Calculated properties

Within PBE, a (001)-oriented La$_5$Si$_3$ surface (I4/mcm, no. 140) is found to have a work function of 3.13 eV.
Within r2SCAN+rVV10, CuFe$_2$S$_6$ (P2$_1$2$_1$2, no. 18) is found to have a volume of 14.3 Å³ per atom.
Within r2SCAN+rVV10, Zr$_2$Ta$_3$Si$_4$ (P2$_1$/c, no. 14) is found to have a volume of 16.4 Å³ per atom.
Within LDA (rigid bands), CH3|Ge2|Cl at +0.8% strain with 6×10¹² holes per cm² is found to have a Stark shift of the gap of -24 meV.
xenotime-type HoAsO$_4$ was studied in HSE06 (remark: 4f levels left out), where its theoretical least direct gap equals 6.27 eV.
RbNa2BaH5 (Amm2) was studied in r²SCAN, where its net magnetic moment equals 0.00 μB per atom.
Pt/Rh(111) (ε = +2%, T = 100 °C) was studied in RPBE adsorption energies and vibrations in a desorption rate by detailed balance, where its desorption temperature equals 284 K.
WTe2 (Pnma) was studied in r2SCAN+D4, where its theoretical band gap equals 0.00 eV. In the lab, WTe2 (1T', 6-layer polytype) shows a band gap of 0.06 eV (quantum spin Hall monolayer on bilayer graphene/6H-SiC, scanning tunneling spectroscopy).
K$_2$Na$_3$La$_3$O$_7$ (R3m, no. 160) was studied in r²SCAN, where its net magnetic moment equals 0.00 μB per atom.
Cs$_2$Sn$_2$O$_3$ (Pmn2$_1$, no. 31) was studied in r2SCAN+rVV10, where its net magnetic moment equals 0.00 μB per atom.
Within LDA, the He$_{i}$ defect in Zr$_2$AlGe (Amm2, no. 38) is found to have a binding energy of one added He atom of -2.20 eV, a volume that one added He atom takes up of 3.6 Å³ and a change of the cell's net moment with one He atom added of 0.00 μB.
Within the study of doping limits (r2SCAN, against HSE06's band edges), Ba$_2$H$_3$Br (P$\bar{3}$m1, no. 164) is found to have a n-type doping limit below the conduction-band bottom of 0.12 eV, a p-type doping limit above the valence-band top of 1.59 eV and a lower doping limit of 0.12 eV.